First-principles data

Crystal & System & Method & Remark & Result \\
\hline
Cl substituting for Ru at the Σ3 (112)[1-10] symmetric tilt grain boundary in CsCl-type RuAl & one solute atom per 0.87 nm² & DFT (PBEsol) & not checked against measurements & solute-induced change in the work of separation per solute atom in the Rice-Wang model, lowest-energy site on either fracture surface (negative = embrittling) -4.61 eV \\
interstitial N at the (131) twin boundary in C54 TiSi2 & one impurity atom per 0.73 nm², a being the shortest cell edge and c the longest & r2SCAN meta-GGA & not checked against measurements & solute-induced change in the work of separation per solute atom in the Rice-Wang model, solute staying where cleavage leaves it (negative = embrittling) -0.84 eV; ΔW_sep (solute at its as-cleaved surface site) -0.18 J m⁻²; ΔE_seg,FS of an interstitial solute from bulk TiSi2, no solute repositioning after cleavage (negative if bound) -1.83 eV \\